r²SCAN+rVV10 gives a Cl atom (bonded to Ga) of intact adsorbed GaCl3 on clean NiSi(010) (Pnma setting, b the shortest axis) (coverage 0.89 per nm²) (remark: the thin slab distorts; the surface is metastable, as it has a lower form; partly dissociated, with a bond stretched by over 18%; at best metastable, as a reacted form is lower) a d(Cl–Ga) of 2.14 Å and a height above the topmost non-hydrogen atom of the adsorbate-free surface of 4.2 Å.